Simulation summary

formula  symmetry  method  result
SmTe3  Cmcm  r²SCAN+rVV10  minimum Te–Te interatomic distance 3.07 angstrom; closest Sm–Te contact distance 3.21 angstrom
TiNiGe  Pnma  r2SCAN  closest Ni–Ge contact distance 2.35 angstrom; closest Ti–Ge contact distance 2.60 angstrom
monoclinic Li2Nb4O11  C2/m  r²SCAN+rVV10  closest Nb–O contact distance 1.76 angstrom; closest Li–O contact distance 1.89 angstrom
orthorhombic Ca2CoSi  Fmm2  r²SCAN+rVV10  closest Co–Si contact distance 2.27 angstrom; closest Ca–Si contact distance 3.00 angstrom
monoclinic Ge2SSe  P21/m  r²SCAN+rVV10  closest Ge–S contact distance 2.43 angstrom; closest Ge–Se contact distance 2.54 angstrom
antifluorite AsRh2  -  r2SCAN  closest Rh–As contact distance 2.46 angstrom
tetragonal niobium tetratelluride  P4/ncc  r²SCAN+rVV10  closest Nb–Te contact distance 2.81 angstrom; minimum Te–Te interatomic distance 2.92 angstrom
cubic O7SnV2  Pa-3  r2SCAN  closest V–O contact distance 1.68 angstrom; closest Sn–O contact distance 2.03 angstrom
rhombohedral AlIn3O6  R-3  r2SCAN  closest Al–O contact distance 1.92 angstrom; closest In–O contact distance 2.13 angstrom
theta-Al13Fe4  -  r2SCAN  closest Fe–Al contact distance 2.36 angstrom
Ag2Al2Se3S  C2  r2SCAN  closest Al–S contact distance 2.27 angstrom; closest Al–Se contact distance 2.39 angstrom; closest Ag–S contact distance 2.55 angstrom
γ-dicalcium silicate  Pnma  r2SCAN  closest Si–O contact distance 1.63 angstrom; closest Ca–O contact distance 2.29 angstrom
rhombohedral Se3TeZn4  R3m  r²SCAN+rVV10  closest Zn–Se contact distance 2.43 angstrom; closest Zn–Te contact distance 2.56 angstrom
monoclinic Na3Se4Si  P21/c  r²SCAN+rVV10  closest Si–Se contact distance 2.23 angstrom; closest Na–Se contact distance 2.82 angstrom
Ti  P6/mmm  r2SCAN  minimum Ti–Ti interatomic distance 2.66 angstrom
orthorhombic O7SrV3  Pmmn  r²SCAN+U  closest V–O contact distance 1.61 angstrom; closest Sr–O contact distance 2.45 angstrom